{"compound": "Li2BeGeO4", "space_group": "#82", "method": "r2SCAN+rVV10", "density [g/cm³]": 3.59, "energy above competing phases [meV/atom]": 17, "cohesive energy [eV/atom]": 5.21}